Computed values

When gaseous CuCl(CNMe) (name: chloro(methyl isocyanide)copper) is calculated with ωB97M-V//ωB97X-D3(BJ), the weight of Cl-centered 3p orbitals in the vertical-ionization hole orbital is 62 %, the weight of Cu-centered 3d orbitals in the vertical-ionization hole orbital is 34 % and the RMS radius of the vertically ionized orbital is 1.6 Å.

When gaseous CaCl2 (name: calcium dichloride) is calculated with ωB97M-V//ωB97X-D3(BJ), the weight of Cl-centered 3p orbitals in the vertical-ionization hole orbital is 99 % and the RMS radius of the vertically ionized orbital is 2.6 Å.

We ran ωB97M-V//ωB97X-D3(BJ) on gaseous CoOCl (name: chlorooxocobalt) (remark: spin-contaminated) and found that its weight of Cl-centered 3p orbitals in the vertical-ionization hole orbital is 82 %, its weight of Co-centered 3d orbitals in the vertical-ionization hole orbital is 14 % and its RMS radius of the vertically ionized orbital is 1.4 Å.

We ran ωB97M-V//ωB97X-D3(BJ) on gaseous SnH2Cl2 (name: dichlorodihydridotin) and found that its weight of Cl-centered 3p orbitals in the vertical-ionization hole orbital is 69 %, its weight of H-centered 1s orbitals in the vertical-ionization hole orbital is 27 % and its RMS radius of the vertically ionized orbital is 2.2 Å.

When gaseous [NbCl5]2 (name: niobium pentachloride dimer) is calculated with ωB97M-V//ωB97X-D3(BJ), the weight of Cl-centered 3p orbitals in the vertical-ionization hole orbital is 97 % and the RMS radius of the vertically ionized orbital is 2.7 Å.

When gaseous SnCl4(OH2) (name: aquatetrachlorotin) is calculated with ωB97M-V//ωB97X-D3(BJ), the weight of Cl-centered 3p orbitals in the vertical-ionization hole orbital is 99 % and the RMS radius of the vertically ionized orbital is 1.9 Å.

When gaseous AuCl(C2H4) (name: chloro(ethylene)gold) is calculated with ωB97M-V//ωB97X-D3(BJ), the weight of Cl-centered 3p orbitals in the vertical-ionization hole orbital is 80 %, the weight of Au-centered 5d orbitals in the vertical-ionization hole orbital is 19 % and the RMS radius of the vertically ionized orbital is 1.5 Å.

When gaseous GaFCl2 (name: dichlorofluorogallium) is calculated with ωB97M-V//ωB97X-D3(BJ), the weight of Cl-centered 3p orbitals in the vertical-ionization hole orbital is 99 % and the RMS radius of the vertically ionized orbital is 2.1 Å.